Computed values

[r2SCAN meta-GGA] benitoite (BaTiSi3O9), (10-12) surface, terminated by O over O and O and, on the other side, terminated by O over Si: mean surface energy = 1.25 J/m², mean tensile surface stress averaged over directions = 0.6 N/m